Task: estimate the HSE06 (partly with r2SCAN force constants) + T-matrix result for Y on C's site in C (space group Fd-3m) (charge -1) (remark: not checked against measurements; from a small supercell, whose images affect the defect strongly).
Answer: frequency of resonant phonon scattering 3.6 THz

Q: What does r2SCAN+rVV10//rev-vdW-DF2 give for the reaction WOI2* → WI2* + O* on W(110) (remark: this method puts whole depositions too far uphill; a bond is so stretched that an adsorbate may be little more than its pieces)?
A: The energy change of the surface reaction, each species adsorbed on its own is -0.83 eV.

Q: What does r2SCAN-D4//ωB97X-D3(BJ) give for the gas-phase ion-pair formation e⁻ + MoCl2(NCMe)2 → MoCl2(NCMe)⁻ + MeCN⁺ + e⁻ (NCMe: acetonitrile) (remark: not checked against measurements; a ground state's spin is unsure)?
A: The E_th (thermochemical, 0 K) is 10.60 eV.

Task: estimate the LC-ωPBE-D3(BJ)/SMD//B3LYP-D4 result for the aqueous cleavage of the Si-N bond of Si(NHSiH3)2F-NHSiH3 (a cluster model of silicon nitride) by F⁻ with NH4⁺ (3 further explicit waters, etchant at 1 mol/L, its parts already together, associative path) (remark: this method missed its lab check).
Answer: ΔG(separated reactants → reactant complex) at 25 °C 26.2 kJ/mol, ΔG of TS1 for Si-F bond formation at 25 °C with respect to the separate reactants 49.3 kJ/mol, Gibbs free energy of the first intermediate (adduct) relative to the separated reactants at 25 °C 13.7 kJ/mol, Gibbs free energy of the second transition state (H transfer) relative to the separated reactants at 25 °C 29.0 kJ/mol, free energy of intermediate 2 (an adduct) with respect to the isolated reactants at 25 °C 26.8 kJ/mol and ΔG(separated reactants → Si-N cleavage TS3) at 25 °C 49.6 kJ/mol